Within HSE06 (partly with r2SCAN force constants) + T-matrix and Boltzmann transport, Ga on C's site in 4H-SiC (space group P63mc) (4H polytype, hexagonal (h) C site, charge +2, 3 unpaired electrons, no free-carrier scattering, 1e20 defects/cm³, averaged over directions) (remark: the same calculation in r2SCAN missed its lab check on dopants that give free carriers; the defect's scattering is probably a little low; leaves out scattering by the defect's spin or reorientation; from a small supercell, whose images affect the defect strongly) is found to have a κ_L at 200 K of 266 W/m-K, a κ_L at 400 K of 131 W/m-K and a κ_L at 600 K of 92.3 W/m-K.